crystal	case	theory	normal component of the WF kinetic energy after 173.58 fs [eV]	normal component of the WF kinetic energy after 229.16 fs [eV]
initially clean W(110) with 1.2 F atoms added per nm²	recoil ejection of WF from the surface, WF incl. shared ligands, outward surface-normal recoil of 11.43 eV (one trajectory), 10 W-W and 1 F-W surface bonds, W 1.62 Å below the top atom, 0.85 nm² cell, 0 K	r²SCAN molecular dynamics	1.03	0.61